Calculated properties

[HSE06 hybrid DFT] MnO₄Rh₂ [Fd-3m, cubic]: theoretical electronic band gap = 2.76 eV
[r²SCAN+rVV10] Bi₃BrSr₄ [Pm-3m, cubic]: heat of formation = -1.21 eV per atom
[r2SCAN meta-GGA] HN₄Sc₅ [I4/m, tetragonal]: volume = 11.5 Å3/atom
[r²SCAN+rVV10] OsPt2 [P-3m1], (0001) surface: work function φ = 5.44 eV
[r²SCANh] O₆Ta₂Zn [Pbcn, orthorhombic]: ε(0) = 20.0; vs measured: static permittivity 38 (ceramic, 298 K)
[HSE06 hybrid DFT] Cu₂F₂O [C2/c, monoclinic]: heat of formation = -1.41 eV per atom
[r2SCAN meta-GGA] ErIrRuZr(110) surface [F-43m, cubic]: work function φ = 3.93 eV
[r2SCAN meta-GGA] NbMoCH [P4/mmm]: modulus of elasticity in shear = 178 GPa, modulus of elasticity in tension = 441 GPa
[r2SCAN meta-GGA] LuCl [P-6m2]: heat of formation = -1.36 eV per atom
[r2SCAN meta-GGA] La₈NiTc [I-4m2, tetragonal]: magnetic moment = 0.00 μ_B/atom
[r2SCAN meta-GGA] BeMg₇O₄₀Si₁₆ [P2, monoclinic]: volume = 14.2 Å3/atom
[r2SCAN meta-GGA] CaCu₂NaO₄ [I4/mmm, tetragonal]: ρ = 4.71 g/cm3, E_hull (compound itself excluded from the hull) = 104 meV/atom, E_coh per atom = 4.27 eV per atom, density of states at the Fermi energy = 0.33 per eV per atom